DFT results

RPBE ΔSCF on r²SCAN+rVV10 geometries gives a C atom (in C4H4S; bonded to H and 2 C, and to Al and Ru of the surface) of reacted thiophene (rearranged) on bare, unpassivated (110) RuAl (surface coverage 1.00 nm⁻²) (remark: not checked against measurements; other products may be lower) a core-level C 1s binding-energy shift (relative to C bonded to H and 2 C in gaseous thiophene, after adding the adsorbate-free surface's work function) of -1.23 eV.
PBE0-D3(BJ)/SMD//B3LYP-D4 predicts that the reaction of HF with SiH(GeH3)(SiH3)–GeH3 (model compound for SiGe) that cleaves the Si–Ge linkage in aqueous solution (3 additional explicit H₂O, etchant at 1 mol L⁻¹, associative reaction path) (remark: this method missed its lab check) has a reactant-complex free energy at 25 °C, referenced to the free reactants of 26.6 kJ/mol, a free-energy difference at 25 °C (first intermediate, an adduct, minus separated reactants) of 82.5 kJ/mol, a Gibbs free energy of TS2 (Si–Ge bond cleavage) relative to the separated reactants at 25 °C of 113.1 kJ/mol, a ΔG(IM2) relative to isolated reactants (bond cleaved, new group on central atom, T = 25 °C) of 104.2 kJ/mol and a ΔG_PC relative to isolated reactants (T = 25 °C) of 3.0 kJ/mol.
DFT-r2SCAN predicts that an interstitial B atom (B_i) in yttrium aluminum nitride (YAl3N4) (Cm) (chemically ordered alloy) has a Bader charge of the B atom in charge state +1 of 0.56 e, a Bader charge of the B atom in charge state 0 of 0.04 e, a Bader charge of the B atom in charge state -1 of -0.56 e and a Bader charge of the B atom in charge state -2 of -1.21 e.
ωB97M-V/SMD//B3LYP-D4 gives the intermediate in the aqueous cleavage of the Si-N bond of SiCl(OH)2-NHSiH3 (a cluster model of nitride with leftover Cl) by HF with H3O⁺ (3 further explicit waters, etchant at 1 mol/L, its parts already together, associative path; at this point: adduct) a Si(central)–N(leaving) Wiberg index of 0.46, an IAO net charge q(Si) of the central atom of 1.80 e, an IAO atomic charge on the departing N atom of -0.93 e and a new-bond Si–F Wiberg index of 0.59.
rev-vdW-DF2 gives SiCl3CH3 adsorbed on the Mo(110) surface (remark: this method missed its lab check) an adsorption energy, with more negative values meaning stronger binding of -0.69 eV and a reaction energy of formation from gaseous CH4, SiH4, HCl and H2 of -3.07 eV.
r²SCAN+rVV10 gives a free-standing ZrO2 slab (parent phase: polar orthorhombic Pca21, orientation: (011), cation layers: 12) (c as polar axis, positive polar surface functionalized with OH⁻ and negative one with H⁺, areal density 1 per 38 Å² each) (remark: not checked against measurements) an effective coordination number (ECN) in cation layer 1, counting from the positively polarised face of 5.6, an effective coordination number (ECN) in cation layer 2, counting from the positively polarised face of 6.5, an effective coordination number (ECN) in cation layer 3, counting from the positively polarised face of 6.8, an effective coordination number (ECN) in cation layer 4, counting from the positively polarised face of 6.7, an effective coordination number (ECN) in cation layer 5, counting from the positively polarised face of 6.7 and an effective coordination number (ECN) in cation layer 6, counting from the positively polarised face of 6.7.
PBE0-D3(BJ)/SMD//B3LYP-D4 with no outer waters gives the aqueous equilibrium [VO2(OH)2]⁻ + C3H4O4 ⇌ [VO2(C3H2O4)(H2O)]⁻ + H2O (ligand, in any protonation state: malonate) (remark: not checked against measurements, and ωB97M-V/SMD's mean absolute error on binding constants is 8.1 log units) a log10 equilibrium constant (25 °C) of 1.5.
ωB97M-V//ωB97X-D3(BJ) gives the gas-phase dissociation ZnCl(NiPr2)⁺ → ZnCl + NiPr2⁺ (rearranged) (remark: not checked against measurements) a fragmentation energy at 0 K of 0.59 eV.
DFT-PBEsol predicts that the band of the bend of OH bonded to Si (mixed with the Si-O stretch of OH bonded to Si; motion of the slab's own bonds; the higher in wavenumber of 2 such; one mode per cell) at the reacting site before the step O-H* + SiH2I2 → O-SiH2I* + HI on amorphous SiO2 with 4.1 OH per nm² (1.5 nm² cell) (remark: not checked against measurements; one small patch, and a learned potential made the glass; less sure, as it couples to atoms that were held; rough, from few k-points) has an IR intensity per cell summed over both in-plane directions of 280 km/mol.
DFT-r2SCAN gives an O atom (neighbours Zn at 2.00 Å (which has 3 O), Zn at 2.02 Å (5 O), In at 2.06 Å (5 O), In at 2.14 Å (5 O); 2.75 Å from the defect) at an O vacancy holding one H (charge +1; as H on metal; the missing O was bonded to 3 In and 1 Zn; nearest metals Zn at 1.9 Å, In at 2.2 Å, In at 2.6 Å, In at 2.7 Å and Zn at 2.7 Å) in indium zinc oxide (amorphous, 1 In per 1 Zn) (remark: such values missed their lab check; a learned potential made the glass) a ¹⁷O NMR quadrupolar coupling parameter C_Q of -2.37 MHz and a quadrupole asymmetry parameter η of 0.82.
DFT (LDA) predicts that Ruddlesden-Popper Sr2TiO4 ((001) film at -3% biaxial strain, space group Cmce, the ideal Ruddlesden-Popper cell's axes a ≤ b, single domain at 0 K and fixed strain) (remark: the same calculation in r2SCAN+rVV10 missed its lab check) has a large-signal ε_r (E ⊥ film plane, ±1 MV/cm) of 22.2, an out-of-plane induced polarization at 1 MV/cm of 1.88 μC cm⁻² and an ESD (1 MV/cm, field normal to film) of 0.94 J/cm³.
PBE0-D3(BJ)//ωB97X-D3(BJ) predicts that the gas-phase dissociative electron attachment e⁻ + MnH(CO)5 → MnH(CO)4⁻ + CO (remark: not checked against measurements) has an E_th (thermochemical, 0 K) of -0.36 eV.